Relaxed structures from a DFT study of gaseous BCpMe2; name: (cyclopentadienyl)dimethylborane

They can include metastable forms and fragments. An ion may have rearranged or come apart. Learned potentials proposed many of the starting structures.

The neutral form of BCpMe2 (1 B, 7 C and 11 H atoms, singlet), relaxed in ωB97X-D3(BJ):
19
pbc="F F F"
B -0.935 0.016 -0.054
C 2.166 -0.075 -0.636
C 1.071 0.673 -0.943
C 0.313 0.955 0.323
C 1.184 0.387 1.382
C 2.242 -0.245 0.81
H 2.885 -0.479 -1.352
H 0.751 0.986 -1.938
H -0.016 1.996 0.456
H 0.952 0.424 2.448
H 3.019 -0.808 1.333
C -0.948 -1.518 0.277
H 0.051 -1.949 0.436
H -1.504 -1.646 1.226
H -1.491 -2.109 -0.478
C -2.18 0.709 -0.727
H -2.757 0.045 -1.389
H -1.938 1.638 -1.268
H -2.863 1.001 0.095

The cation of BCpMe2 (1 B, 7 C and 11 H atoms, charge +1, doublet), relaxed in ωB97X-D3(BJ):
19
pbc="F F F"
B -1.087 -0.008 -0.051
C 2.443 0.066 -0.594
C 1.285 0.803 -0.913
C 0.345 0.776 0.224
C 1.129 0.105 1.274
C 2.348 -0.36 0.737
H 3.276 -0.131 -1.273
H 1.098 1.302 -1.868
H -0.062 1.764 0.518
H 0.799 -0.037 2.307
H 3.093 -0.947 1.278
C -1.964 -0.347 1.188
H -1.727 0.181 2.123
H -3.034 -0.217 0.961
H -1.846 -1.433 1.377
C -1.461 -0.334 -1.527
H -2.406 -0.886 -1.625
H -0.667 -0.907 -2.037
H -1.563 0.608 -2.099

The anion of BCpMe2 (1 B, 7 C and 11 H atoms, charge -1, doublet), relaxed in ωB97X-D3(BJ):
19
pbc="F F F"
B -0.634 -0.415 0.078
C 1.375 1.13 0.972
C 0.755 -0.201 0.947
C 0.89 -0.68 -0.503
C 1.581 0.411 -1.203
C 1.816 1.47 -0.315
H 1.423 1.784 1.849
H 0.904 -0.895 1.787
H 1.14 -1.726 -0.732
H 1.814 0.423 -2.273
H 2.242 2.441 -0.595
C -1.471 -1.755 0.442
H -0.822 -2.587 0.778
H -2.207 -1.575 1.252
H -2.05 -2.13 -0.427
C -1.513 0.841 -0.419
H -2.094 0.592 -1.33
H -0.898 1.726 -0.655
H -2.251 1.147 0.349

The neutral form of BCpMe (1 B, 6 C and 8 H atoms, doublet), relaxed in ωB97X-D3(BJ):
15
pbc="F F F"
B 0.153 -0.58 0.225
C -0.225 1.306 -1.258
C 0.926 0.5 -0.874
C 1.11 0.561 0.597
C -0.279 0.902 0.99
C -0.958 1.552 -0.124
H -0.511 1.546 -2.284
H 1.713 0.172 -1.554
H 2.028 0.561 1.19
H -0.604 0.947 2.03
H -1.941 2.024 -0.073
C -0.273 -2.081 0.273
H 0.508 -2.728 -0.161
H -1.202 -2.27 -0.289
H -0.444 -2.412 1.311

The cation of BCpMe (1 B, 6 C and 8 H atoms, charge +1, singlet), relaxed in ωB97X-D3(BJ):
15
pbc="F F F"
B -0.079 -0.279 0.01
C -0.142 1.001 -1.174
C 1.178 0.646 -0.773
C 1.23 0.679 0.652
C -0.058 1.059 1.131
C -0.907 1.257 0.003
H -0.543 0.917 -2.184
H 1.952 0.242 -1.426
H 2.052 0.307 1.266
H -0.383 1.024 2.171
H -1.987 1.398 0.04
C -0.498 -1.774 0.061
H 0.291 -2.425 -0.345
H -1.411 -1.954 -0.525
H -0.696 -2.098 1.094

The anion of BCpMe (1 B, 6 C and 8 H atoms, charge -1, singlet), relaxed in ωB97X-D3(BJ):
15
pbc="F F F"
B -0.156 -0.67 0.069
C 0.557 1.776 0.626
C -0.508 0.739 0.848
C -1.085 0.354 -0.527
C 0.328 0.342 -1.14
C 1.074 1.531 -0.6
H 0.878 2.544 1.341
H -1.182 0.8 1.716
H -2.047 0.628 -0.987
H 0.459 0.021 -2.184
H 1.903 2.057 -1.089
C -0.066 -2.227 0.417
H 0.897 -2.517 0.88
H -0.186 -2.85 -0.491
H -0.865 -2.529 1.121
